{"compound": "trigonal Mg2V2O7", "space_group": "P-3", "method": "r²SCAN+rVV10", "G [GPa]": 55, "Young's modulus of elasticity [GPa]": 130}
{"compound": "tetragonal GaTaO4", "space_group": "I41md", "method": "HSE06 with spin-orbit coupling where it matters, over all directions", "effective mass of electrons [m_0]": 0.94}